Q: What does r2SCAN give for hexagonal Tb(OH)3 (P63/m)?
A: The nearest-neighbour bond length d(O–H) is 0.96 Å and the nearest-neighbour bond length d(Tb–O) is 2.42 Å.

Q: What does r2SCAN give for Sc6CP2 (P21/c)?
A: The nearest-neighbour bond length d(Sc–C) is 2.24 Å and the nearest-neighbour bond length d(Sc–P) is 2.64 Å.

Q: What does r2SCAN give for CsNi2S3 (P-3m1, no. 164)?
A: The nearest-neighbour bond length d(Ni–S) is 2.20 Å and the nearest-neighbour bond length d(Cs–Ni) is 3.50 Å.

Q: What does r²SCAN+rVV10 give for Ba4SiTeI2 (P2/m)?
A: The nearest-neighbour bond length d(Ba–Si) is 3.21 Å, the nearest-neighbour bond length d(Ba–Te) is 3.44 Å and the nearest-neighbour bond length d(Ba–I) is 3.60 Å.

Task: estimate the r2SCAN result for Mg2TiPt9 (P4/mmm, no. 123).
Answer: d_NN(Pt–Pt) 2.74 Å, nearest-neighbour bond length d(Ti–Pt) 2.74 Å and nearest-neighbour bond length d(Mg–Pt) 2.76 Å

Task: estimate the r²SCAN+U result for SrW2O6 (C2/m, no. 12).
Answer: nearest-neighbour bond length d(W–O) 1.89 Å and nearest-neighbour bond length d(Sr–O) 2.54 Å

Task: estimate the r2SCAN result for ordered W0.5Mo0.5 (Cm, no. 8).
Answer: d_NN(Mo–Mo) 2.73 Å and nearest-neighbour bond length d(W–Mo) 2.73 Å

Task: estimate the r2SCAN result for La2Rh2Al (Immm, no. 71).
Answer: nearest-neighbour bond length d(Rh–Al) 2.58 Å and nearest-neighbour bond length d(La–Rh) 3.04 Å

Task: estimate the r²SCAN+rVV10 result for NaCa2Cl5 (Cmcm, no. 63).
Answer: nearest-neighbour bond length d(Ca–Cl) 2.65 Å and nearest-neighbour bond length d(Na–Cl) 2.70 Å

Task: estimate the r2SCAN result for Cu12Mo3O16(SO4)5 (Pm).
Answer: nearest-neighbour bond length d(S–O) 1.47 Å, nearest-neighbour bond length d(Mo–O) 1.74 Å and nearest-neighbour bond length d(Cu–O) 1.87 Å

Task: estimate the r2SCAN result for La2MnGe3 (Pmm2, no. 25).
Answer: nearest-neighbour bond length d(Mn–Ge) 2.47 Å, d_NN(Ge–Ge) 2.51 Å and nearest-neighbour bond length d(La–Ge) 3.27 Å

Task: estimate the r2SCAN result for HfTiSn (P-62m).
Answer: nearest-neighbour bond length d(Ti–Sn) 2.70 Å and nearest-neighbour bond length d(Hf–Sn) 2.97 Å

Q: What does r2SCAN give for BaLaPt2 (P4/mmm, no. 123)?
A: The nearest-neighbour bond length d(La–Pt) is 3.07 Å and the nearest-neighbour bond length d(Ba–Pt) is 3.44 Å.

Q: What does r2SCAN give for Y2Ag6Al (P-3m1, no. 164)?
A: The nearest-neighbour bond length d(Ag–Al) is 2.65 Å and the nearest-neighbour bond length d(Y–Ag) is 3.14 Å.

Task: estimate the r2SCAN result for Gd5Fe2B6 (R-3m, no. 166).
Answer: d_NN(B–B) 1.81 Å, nearest-neighbour bond length d(Fe–B) 2.13 Å, nearest-neighbour bond length d(Gd–B) 2.70 Å and nearest-neighbour bond length d(Gd–Fe) 2.87 Å

Q: What does r²SCAN+rVV10 give for FrK2Br3 (P-3m1, no. 164)?
A: The nearest-neighbour bond length d(K–Br) is 3.29 Å and the nearest-neighbour bond length d(Fr–Br) is 3.63 Å.

Task: estimate the r²SCAN+U+rVV10 result for NaFe3Br9 (Cc, no. 9).
Answer: nearest-neighbour bond length d(Fe–Br) 2.30 Å and nearest-neighbour bond length d(Na–Br) 2.86 Å

Task: estimate the r2SCAN result for Re4Si7 (Cm, no. 8).
Answer: d_NN(Si–Si) 2.36 Å and nearest-neighbour bond length d(Re–Si) 2.39 Å

Task: estimate the r²SCAN+U+rVV10 result for Fr2MoCl6 (Fm-3m, no. 225).
Answer: nearest-neighbour bond length d(Mo–Cl) 2.40 Å and nearest-neighbour bond length d(Fr–Cl) 3.66 Å

Task: estimate the r2SCAN result for CuFeCrTe4 (P4_122, no. 91).
Answer: nearest-neighbour bond length d(Cu–Te) 2.55 Å, nearest-neighbour bond length d(Fe–Te) 2.67 Å and nearest-neighbour bond length d(Cr–Te) 2.72 Å

Q: What does r2SCAN give for ScPt5Ga (P4/mmm)?
A: The nearest-neighbour bond length d(Pt–Ga) is 2.54 Å and the nearest-neighbour bond length d(Sc–Pt) is 2.80 Å.

Task: estimate the r2SCAN result for Ce2FePt3Si4 (P-4m2).
Answer: nearest-neighbour bond length d(Pt–Si) 2.43 Å, nearest-neighbour bond length d(Fe–Si) 2.45 Å and nearest-neighbour bond length d(Ce–Si) 3.23 Å

Q: What does r2SCAN give for Rh8Pt2Sn (C2/m, no. 12)?
A: The d_NN(Rh–Rh) is 2.66 Å, the nearest-neighbour bond length d(Rh–Pt) is 2.69 Å and the nearest-neighbour bond length d(Rh–Sn) is 2.74 Å.

Q: What does r²SCAN+U+rVV10 give for Ag6CuCl12 (P-1, no. 2)?
A: The nearest-neighbour bond length d(Cu–Cl) is 2.23 Å and the nearest-neighbour bond length d(Ag–Cl) is 2.40 Å.